First-principles data

compound & space group & system & functional & remark & result \\
\hline
aqueous cleavage of the Ga-O bond of Ga(OH)2(H2O)-OSn(OH)3 (a cluster model of an oxide of In, Ga, Zn or Sn, such as IGZO or ITO) by HF with H3O⁺ & - & 3 further explicit waters, etchant at 1 mol/L, its parts already together, a path on which the metal first binds the new group & LC-ωPBE-D3(BJ)/SMD//B3LYP-D4 & this method missed its lab check; the change with temperature is unreliable; the metal has fewer neighbors than in many solids, so may react far more easily than its film; the metal may hold too few waters; ωB97M-V's barriers on metals are below measured ones; forms with a further bridge, which can be much lower, were left out & log₁₀(k$_{TST}$/s⁻¹) per bond (80 °C, [preassociated etchant] = 1 M) 5.3 \\
aqueous cleavage of the Si-N bond of Si(OSi(OH)3)(OH)2-NHSiH3 (a cluster model of nitride with silica on it) by OH⁻ with N(CH3)4⁺ & - & 3 further explicit waters, etchant at 1 mol/L, its parts already together, associative path & ωB97M-V/C-PCM//B3LYP-D4 & this method missed its lab check; ωB97M-V's Si-N barriers are far below those from measured etch rates & largest free energy barrier at 25 °C measured from the reactants or any preceding minimum 54.5 kJ/mol; log₁₀(k$_{TST}$/s⁻¹) per bond (25 °C, [preassociated etchant] = 1 M) 3.3 \\
wz-ZnO(10-10) surface, modified from bare by replacing O with 2 Cl (0.7 nm⁻²) & - & recoil ejection of ZnCl from the surface, kick along the outward normal to the group ZnCl as a whole with ligands that it shared with its neighbours, which has 2 Zn-O, 1 Zn-Cl and 1 Cl-Zn bonds to the surface and whose Zn lies 1.71 Å below the highest atom, 1.34 nm² cell at 0 K & RPBE on r²SCAN geometries & not checked against measurements & unrelaxed removal energy of neutral ZnCl (all atoms fixed) 4.20 eV \\
cubic diamond (carbon) & - & sulfur–carbon defect pair (S$_{C}$–C$_{i}$), charge +1, spin 1/2, about C1 symmetry, nucleus: C with 4 C at 1.50 to 1.56 Å, 2.19 Å from the atom with the most spin & HSE06 & - & isotropic HFCC for ¹³C 45.8 MHz; ¹³C anisotropic hyperfine parameter b (A∥ = a + 2b) 3.88 MHz; net spin within the atom's Voronoi cell 0.034 electrons; s-orbital spin population in the atom's PAW sphere 0.006 electrons; net p-electron spin within the atom's projector augmented-wave sphere 0.016 electrons \\
gaseous Hf(NHSiH2NHSiH2OCH3)(CH3O)2Cp & - & - & ωB97X-D3(BJ) & - & magnitude of the dipole moment 2.14 D \\
Al(CH$_{3}$CH(CH$_{2}$)CH$_{3}$)Cl$_{2}$ fragment on the aluminum-terminated NiAl(100) surface & - & - & RPBE//rev-vdW-DF2 & the same calculation in rev-vdW-DF2 missed its lab check & E$_{ads}$ (negative if bound) -1.59 eV; reaction energy to form it from solid aluminum and gaseous CH$_{4}$, HCl and H$_{2}$ -0.53 eV \\
α-quartz SiO2(10-10) with 7.6 vicinal silanols per nm², after replacing 7.6 OH per nm² by F & - & 1.31 nm² cell & r²SCAN+rVV10 & - & valence band maximum of the slab's upper half relative to vacuum -9.54 eV; conduction band edge of the slab's upper half on the absolute (vacuum) scale -2.07 eV \\
pristine Cu(111) & - & C atom (in CH3; bonded to 3 H, and to 3 Cu of the surface) of the adsorbed product of the step NMe2* → NMe* + CH3* (earlier: NMe2 is adsorbed alone), coverage 1.14 per nm² & PBEsol ΔSCF on r²SCAN+rVV10 geometries & not checked against measurements; the product may have lower forms & core-level C 1s binding-energy shift (relative to C bonded to 3 H and N in gaseous HNMe2, after adding the adsorbate-free surface's work function) -2.66 eV \\
amorphous Ga-Zn mixed oxide with a molar Ga-to-Zn ratio of 5:1 & - & Ga atom (bonded to 4 O at 1.81 to 1.88 Å) (the 3rd highest in coupling of 3 such), defect-free, quenched sample 5 & r²SCAN with semicore states & such values missed their lab check; a learned potential made the glass & quadrupole interaction constant C_Q of the ⁷¹Ga nucleus 17.7 MHz \\
aqueous-phase [La(SO$_{4}$)(OH)(H$_{2}$O)$_{6}$] & - & distorted dodecahedral, singlet, ligand bound by 1 sulfuryl O; ligand, in any protonation state: sulfate & ωB97M-V/SMD//B3LYP-D4 with no outer waters & - & Wiberg bond order from La to the ligand's sulphuryl O 0.34; WBO(La–OH) 0.52; minimum lanthanum–water Wiberg bond index 0.19; max Wiberg BO for La–aqua bonds 0.26 \\
Hacac* → acac* + H* on the Rh(100) surface & - & Hacac: acetylacetone (enol), acac: acetylacetonate & harmonic transition-state theory on RPBE//rev-vdW-DF2 & - & log10(k$_{f}$/s⁻¹) at 200 °C 5.4; log10(k$_{f}$/s⁻¹) at 300 °C 6.9; log10(k$_{f}$/s⁻¹) at 400 °C 7.9; log10 of the site-normalized backward rate constant in s⁻¹ at unit coverages, 300 °C 5.0; log10 γ at 300 °C, γ = reaction probability per gas-surface collision -10.6 \\
GaAs & F-43m & Au on Ga's site at the perfect screw dislocation, Burgers vector 1/2⟨110⟩, line along ⟨110⟩, core structure: glide set, reconstructed with a double period, one defect per 16.0 Å of line & HSE06 on r²SCAN geometries & not checked against measurements & (0/-1) transition level above the bulk valence band maximum for the defect in bulk material 0.36 eV; (-1/-2) transition level above the bulk valence band maximum for the defect in bulk material 0.70 eV \\
AlN(0001), with three F for every four top Al atoms & - & Cl atom (in ClH2Si; bonded to Si, and to Al of the surface) of reacted SiH2Cl2 (split into ClH2Si (on Al and F) and Cl (on Al)), coverage 1.00 per nm² & r²SCAN ΔSCF on r²SCAN+rVV10 geometries & its lab check passed, but had no case like this; the slab has an unscreened polarization field; the slab's own field lowers the top's lines by roughly 0.55 eV against the substrate's; other products may be lower & binding energy E$_{b}$ of the chlorine 2p3/2 level with respect to the vacuum level of the surface without adsorbates (calibrated to one measured line) 207.11 eV \\
adatom of nitrogen on the Al$_{3}$Ti(110) surface terminated by aluminum atoms & - & 1.4 N atoms/nm², most stable site & rev-vdW-DF2 & - & height h of N above the top atoms of the bare surface 0.47 angstrom; nearest N–Al separation 1.85 angstrom; nearest N–Ti separation 1.89 angstrom; N Bader charge -1.93 e \\
α-AlF$_{3}$(11-20) surface & - & ligand transfer F* + SiHCl(CH3)2 → Cl* + SiHF(CH3)2, which hands Cl to a top Al atom (originally bonded to 5 F), 1.39 nm² cell & RPBE//r²SCAN+rVV10 & not checked against measurements & energy of the deepest well located, relative to the separated reactants -0.52 eV \\
an O vacancy holding one H in amorphous In-Si oxide (In:Si = 5:1) & - & - & DD-PBE0 & a learned potential made the glass; not checked against measurements; in r2SCAN it would probably ionise first at some sites & standard deviation among sites of the lowest single-hop barrier for hydrogen hopping from a metal to a hydroxyl, charge state +1 0.51 eV; standard deviation of the easiest single hop's barrier height over sites, for H hopping from metal to metal in charge state +1 0.53 eV \\